[r²SCAN+rVV10] native oxide of tungsten, modeled as amorphous WO3 with 4.1 OH per nm², reaction C2H5O* + H2 → EtOH + H* at a full inhibitor layer of ethanol (bound by EtOH + OH* → C2H5O* + H2O; 3.4 per nm²), 1.46 nm² surface unit cell (remark: one patch of a glass that a learned potential made): Bader charge of the reacting W atom at the transition state = 3.00 e, Bader charge of the reacting O atom at the transition state = -1.09 e
[transition-state theory on r²SCAN+rVV10] clean (100)-oriented TiN surface, reaction C8H11O2Si* + H2 → C8H12O2Si + H* at a full inhibitor layer of trimethoxy(phenyl)silane (bound by SiPh(OMe)3 → SiC8H11O2* + CH3O*; 1.1 per nm²), in-plane cell area 1.78 nm², pressure of the gas 10 Pa (remark: this method missed its lab check on layers' densities and losses; its electronic state is in doubt; other bonds change too): Arrhenius activation energy of the reaction from the adsorbed state (250 °C) = 2.21 eV, log10 of the prefactor of the reaction from the adsorbed state in s⁻¹ (250 °C) = 11.1, log10 of the rate constant of the reaction from the adsorbed state in s⁻¹ (250 °C) = -10.2, log10 of the reverse rate constant in s⁻¹ (250 °C) = 6.7, Arrhenius activation energy of desorption of the gaseous product (250 °C) = 0.96 eV, log10 of the prefactor of desorption of the gaseous product in s⁻¹ (250 °C) = 20.7